DFT results

According to DFT-LDA, Lu$_2$O$_3$ [Cmcm] ((010)-plane biaxial strain: -1%) has a calculated smallest valence-to-conduction band gap at the same k-point of 2.404 eV. Measurements on unstrained Lu2O3 (Ia-3) find a band gap of 5.5 eV. According to r2SCAN meta-GGA, Ag$_6$CdGa [P4/mmm] has a cell volume per atom of 17 Å³/atom. According to r2SCAN meta-GGA, Au$_6$In$_2$SnSb [Pmm2] has an electronic DOS in a window of about ±0.2 eV centered on the Fermi energy of 0.376 states/eV per atom. According to DFT-LDA, TlCuSe [P4/nmm] (remark: without LO-TO splitting) has a highest-frequency Γ mode without LO–TO splitting of 173 cm^-1. At the HSE06 hybrid DFT level, stannite Cu$_2$ZnSiS$_4$ shows a calculated smallest valence-to-conduction band gap at the same k-point of 2.576 eV. Experimentally, Cu2ZnSiS4 (wurtz-stannite, Pmn21) has a smallest direct gap of 3.39 eV (single crystal, E perpendicular to c, extrapolated to 0 K, piezoreflectance). At the DFT (PBEsol) level, YCo3 [R-3m] (+2.4% uniaxial strain along [0001], other dimensions held) shows an average distance from each atom to its closest neighbor of 2.536 Å, a distance from cobalt to the closest atom in its first coordination shell of 2.421 Å and a longest Co bond length in the first coordination shell of 2.547 Å. At the HSE06 hybrid DFT level, ordered Ge$_{0.5}$Si$_{0.5}$O$_2$ [Cmmm] shows a cell volume per atom of 8 Å³/atom. According to r2SCAN+D3(BJ), Ga$_2$O$_3$ [Pnma] (under uniaxial strain of +1.5% in the [100] direction) has an a-axis lattice constant of 5.647 Å, a unit-cell edge length b of 2.907 Å, a c of 13.86 Å, a density of 5.471 g cm⁻³, an average distance from each atom to its closest neighbor of 1.873 Å and a distance from gallium to the closest atom in its first coordination shell of 1.849 Å. In the lab, unstrained Ga2O3 (alpha, R-3c) shows a density of 6.44 g/cm³.